* monoclinic hafnium dioxide (P2₁/c), Si-Sr pair (Si_Hf–Sr_Hf), charge -1, spin 1/2, about C1 symmetry, nucleus: Hf with 7 O at 2.01 to 2.33 Å, 2.1 Å from the atom with the most spin: PBEsol on HSE06 geometries (remark: this charge is never the stable one) site spin magnetisation (Voronoi-cell integration) 0.001 electrons
* rearranged amorphous Al₂O₃ with F, recoil ejection of O from the surface, kick along the outward normal to the O atom, which has 3 O-Al bonds to the surface and lies 1.41 Å below the highest atom, 1.11 nm² cell at 0 K: r2SCAN molecular dynamics (remark: not checked against measurements; a learned potential made the glass) outward kinetic energy of escaped oxygen (estimated, 12.66 eV recoil) 0.63 eV, outward kinetic energy of escaped oxygen (estimated, 13.19 eV recoil) 1.48 eV, outward kinetic energy of escaped oxygen (estimated, 14.3 eV recoil) 2.95 eV
* GaAs(110) with one OH on each top Ga and one H on each top As, with adsorbed WF₆, coverage 0.74 per nm², intact: r2SCAN+rVV10 (remark: the surface is metastable, as it has a lower form; at best metastable, as a reacted form is lower in r2SCAN+rVV10) net QTAIM charge of the adsorbate -0.34 e, adsorbate-induced shift of the vacuum level 0.57 eV
* decomposition of adsorbed Hf(NH₂)Br to adsorbed HfBr and adsorbed NH₂ on Hf/N-terminated HfN(100): harmonic transition-state theory on RPBE//rev-vdW-DF2 log10(k_1/s⁻¹), forward step, T = 200 °C -3.9, log10(k_1/s⁻¹), forward step, T = 300 °C -1.0, log10(k_1/s⁻¹), forward step, T = 400 °C 1.0, log10 of the backward rate constant in site⁻¹ s⁻¹ at 300 °C and unit coverages 11.3